HSE06 ΔSCF on r²SCAN+rVV10 geometries predicts that an Al atom (in AlCl2; bonded to 2 Cl, and to 2 O of the surface) of the adsorbed product of the step O-H* + AlCl3 → O-AlCl2* + HCl on α-cristobalite SiO2(101) with 4.9 single silanols per nm² (coverage 0.61 per nm²) (remark: not checked against measurements; the product may have lower forms) has a XPS chemical shift of Al 2p3/2 vs. Al bonded to 3 Cl in AlCl3(g) of -1.64 eV.
rev-vdW-DF2 gives Ru(EtCp)2 adsorbed on Ru(0001) precovered with 1.3 (EtCp) per nm² (1.59 nm² cell) (remark: this method missed its lab check on clean surfaces) an Ead (negative = bound) of -1.14 eV and a ΔΔE_ads vs. clean surface (positive = weaker binding) of 0.31 eV.
ωB97M-V//ωB97X-D3(BJ) gives the gas-phase dissociation Sn(OMe)3⁺ → Sn(OMe)2⁺ (rearranged) + OCH3 (remark: not checked against measurements) a ΔE_diss(0 K) of 1.86 eV.
r²SCAN+rVV10//rev-vdW-DF2 gives the reaction Mo(PhEt)2* → Mo(cyclo[C(CHCH3)CHCHCHCHCH])(PhEt)* + H* on Mo(110) precovered with 9.1 H per nm² (1.75 nm² cell, PhEt: ethylbenzene) (remark: the same calculation in rev-vdW-DF2 missed its lab check on clean surfaces' barriers; any barrier to entering the layer is left out) an ETS − E(gas-phase reactant) of -1.93 eV.
DFT-r2SCAN predicts that interstitial H at a Σ5 (310)[001] symmetric tilt grain boundary in C1-structured NiSi2 (A = 0.92 nm² per solute) (remark: not checked against measurements) has an interstitial segregation energy from bulk NiSi2 at the lowest-energy segregation site (negative if exothermic) of -1.26 eV.
r²SCAN+rVV10 gives a C atom (in C4H10Ga; bonded to 3 H and C; one of 2 alike) of reacted GaEt3 (split into C4H10ClGa (with Cl from the slab, with no bond to the surface) and C2H5 (on Si)) on Cl-covered Si(100)-p(2×1) with all dimers doubly occupied (one Cl per dimer Si) (surface coverage 0.85 nm⁻²) (remark: other products may be lower) a r(C-H) of 1.09 Å, a bond length d(C-C) of 1.53 Å and a height relative to the topmost heavy atom of the surface before adsorption of 3.3 Å.
transition-state theory with Eckart tunneling on ωB97M-V//ωB97X-D3(BJ) predicts that the gas-phase reaction Si(CH3)3(N(CH3)2) + SiF(OH)(OSiH3)2 → Si(CH3)3(OSiF(OSiH3)2) + HN(CH3)2 (second reactant: a molecular model of a silanol beside a fluoride; surface modeled: silica) (remark: not checked against measurements) has a log₁₀ reaction probability per collision (100 °C, high-pressure limit) of -10.9, a log₁₀ reaction probability per collision (200 °C, high-pressure limit) of -10.4, a log₁₀ reaction probability per collision (300 °C, high-pressure limit) of -10.1 and a log₁₀ reaction probability per collision (400 °C, high-pressure limit) of -9.8.
DFT-HSE06 gives In incorporated on the Si sublattice in 4H-SiC (#186) (4H polytype, charge 0, spin 1/2, on the hexagonal site of Si, about C1 symmetry, nucleus: Si with 4 C at 1.85 to 1.89 Å, 1.85 Å from the atom with the most spin) (remark: the isotropic part lacks core polarization) a weakest principal silicon-29 hyperfine coupling of 19.3 MHz, a median-magnitude eigenvalue of A(²⁹Si) of 19.4 MHz and a ²⁹Si principal hyperfine coupling constant of largest magnitude of 20.0 MHz.
DFT-r2SCAN gives the N interstitial in LaSi2 (#141) (remark: not checked against measurements) a formation energy relative to the most stable N site in the extreme La-rich limit, where a native defect has zero formation energy of 0.20 eV, a formation energy relative to the most stable N site in the extreme Si-rich limit, where a native defect has zero formation energy of 0.13 eV and a formation energy above that of the most favorable N site, for chemical potentials at the middle of their allowed range of 0.00 eV.
RPBE gives a substitutional Sc dopant in Ag (remark: the same calculation in PBEsol missed its lab check) a relaxation volume of 2.8 Å^3, a rate of change of formation energy with (111) in-plane biaxial tensile strain of -15 meV/% and a strain derivative of the defect formation energy under uniaxial tension along [100] of -2 meV/%.
transition-state theory with Eckart tunneling on ωB97M-V//ωB97X-D3(BJ) predicts that the gas-phase reaction HfCpCl3 + B(OH)(OSiH3)2 → Hf(OB(OSiH3)2)Cl3 + CpH (second reactant: a molecular model of boron's hydroxyl; surface modeled: silica) (remark: not checked against measurements; another of the model's groups binds in the highest saddle, which may lie too low; part of the path wasn't followed, so the barrier may be higher) has a log10(k∞/cm³ molecule⁻¹ s⁻¹) at 100 °C of -26.9, a log10(k∞/cm³ molecule⁻¹ s⁻¹) at 200 °C of -24.9, a log10(k∞/cm³ molecule⁻¹ s⁻¹) at 300 °C of -23.5 and a log10(k∞/cm³ molecule⁻¹ s⁻¹) at 400 °C of -22.4.
r²SCAN+rVV10 gives wurtzite AlN in which Zn replaces 12.5% of the cations and 4.17% of the N sites are left vacant for charge compensation (σ = 0, single SQS configuration, Al42Zn6N46) (remark: not checked against measurements) a lattice constant a of 3.131 Å and a cell length c of 5.016 Å.
transition-state theory on HSE06-D3(BJ)//r²SCAN+rVV10 predicts that the reaction N-H* + Ru(tmm)(CO)3 → N-Ru(CO)3(tmm·H)* (Ru(tmm)(CO)3 = tricarbonyl(trimethylenemethane)ruthenium) at a full inhibitor layer of benzoic acid (bound by PhCOOH + NH2* → C7H5O2* + NH3; 4.3 per nm²) on amorphous Si3N4 film surface with NH2 and NH site densities of 4.3 and 4.3 nm⁻², respectively (supercell area 1.16 nm², p_gas = 10 Pa) (remark: not checked against measurements; from a constrained structure, not a true saddle; its edge-sharing tetrahedra may be unusually reactive; one patch of a glass that a learned potential made; the slab has a lower form; with estimated vibrations) has a kB T² d ln k/dT for the reaction from the adsorbed state at 250 °C of 5.30 eV, a log k (base 10, k in s⁻¹) for the surface reaction from the adsorbed state at 250 °C of -37.9 and a log10 of the reactive sticking coefficient at 250 °C of -51.3.
rev-vdW-DF2 gives Cl in place of one Co atom 3.8 Å below the Si-terminated CoSi2(111) surface a height h of Cl above the top atoms of the bare surface of -3.51 Å, a Cl displacement from the ideal lattice site of 0.27 Å, a closest chlorine–silicon contact distance of 2.60 Å, a Bader charge on Cl of -0.80 e and a largest atomic displacement in the host lattice of 0.74 Å.
rev-vdW-DF2 predicts that the formation of Al* and CH3CH(CH2)CH3* from Al(CH3CH(CH2)CH3)* over the Al-terminated (100) facet of RuAl (remark: this method puts whole depositions too far uphill) has a reaction energy at infinite separation of the adsorbed species of -0.26 eV.
LAK on r²SCAN geometries predicts that a Zn atom (bonded to 4 O; 3.82 Å from the defect) at an O vacancy holding two H (charge +2; as one H on metal and a hydroxyl; the missing O was bonded to 3 In and 1 Ga; nearest metals Ga at 1.9 Å, In at 2.3 Å, In at 2.4 Å, In at 2.6 Å and In at 3.5 Å) in low-density amorphous InGaZnO4 (5.53 g/cm³) (remark: such values missed their lab check; a learned potential made the glass; includes a lasting rearrangement of the glass; the sign means little, as η is near 1) has a zinc-67 quadrupolar coupling C_Q of -42.8 MHz.